When the Ca_Zr–N_O center in monoclinic ZrO₂ (space group P2₁/c) is calculated with HSE, the charge-state transition level (3+/2+) referenced to the VBM is 1.24 eV, the charge-state transition level (3+/2+) under the CBM is 4.04 eV, the charge-state transition level (2+/+) referenced to the VBM is 1.87 eV and the charge-state transition level (2+/+) under the CBM is 3.41 eV.
When Sr₂GeO₄ (space group Ama2) is calculated with r²SCAN, the 1D u_rms(Sr) at 298 K is 0.109 Å, the 1D u_rms(Ge) at 298 K is 0.080 Å and the 1D u_rms(O) at 298 K is 0.113 Å.
When p-type carriers in LaCuSn (space group P6₃/mmc) is calculated with HSE06 with spin–orbit coupling, the absolute Seebeck coefficient S(T = 300 K) at doping level N = 1e+21 cm⁻³ is 3 uV/K.
When HgGeSe (space group P3m1) is calculated with HSE06 with spin–orbit coupling, the ratio of electrical conductivity to relaxation time at 300 K without doping is 0.075 ×10¹⁸ per Ω m s.
When the point defect Gaᵢ in ordered Ga₀.₈₇₅Al₀.₁₂₅P (space group F4̄3m) is calculated with r²SCAN with HSE06 band edges (remark: further charges may be stable), the charge-state transition level (3+/+) referenced to the VBM is 0.67 eV and the charge-state transition level (3+/+) under the CBM is 1.60 eV.
When C₂H₂Cl₂Cu₂N₃ (space group Pnna) is calculated with r²SCAN+rVV10 shifted to the HSE06 gap, the direct absorption coefficient at 589 nm is 48 per μm.
We ran r²SCAN on double perovskite Sr₂YbIrO₆ and found that its V_zz at the Ir nucleus is 11.6 ×10²¹ V/m² and its (V_xx − V_yy)/V_zz at the Ir site is 0.50.
We ran r²SCAN on vacancy-mediated sulfur diffusion on the nitrogen sublattice in hexagonal BN (space group P6₃/mmc) (+2 charge state) (remark: The guest and the vacancy have formal charges of one sign, so they may repel, and be kept together only by the definition; only the highest hops were relaxed with spin polarisation) and found that its migration barrier at least along [0 0 1] is 5.00 eV.
When interstitial Cu in moganite (SiO2) (space group C2/c) is calculated with HSE, the charge-state transition level (+/-) under the CBM is 1.71 eV.
When BaSn₂VF₈ (space group P1̄) is calculated with r²SCAN with spin–orbit coupling, the μ_orb of V (spins ∥ [1 −0.68 0.05]) is -0.029 μB and the μ_orb of V (spins ∥ [0.80 1 −0.02]) is -0.026 μB.
We ran r²SCAN on Er₂Mg (space group I4/mmm) and found that its formation energy from the elements is 0.0 eV/atom.
When Sr2AgF8 (space group Immm) is calculated with r²SCAN, the energy above the convex hull is 40 meV per atom.